According to r2SCAN+rVV10, Rb4Al2S5 [Pna21] has a ΔE_f of -1.51 eV atom⁻¹.
At the r2SCAN+rVV10 level, LaY3Se4 [Pm-3m] shows a ΔE_f of -2.06 eV atom⁻¹.